DFT results

| compound | symmetry | system | functional | surface formation energy [J m-2] |
|---|---|---|---|---|
| BaSrSi | Pnma | (101) surface, ending in Ba over Si | DFT-r2SCAN | 0.60 |